First-principles data

formula; method; remark; bond dissociation energy at 0 K [eV]
gas-phase dissociation Zn(OMe)2 → Zn(OMe) + OCH3; PBE0-D3(BJ)//ωB97X-D3(BJ); not checked against measurements; 3.30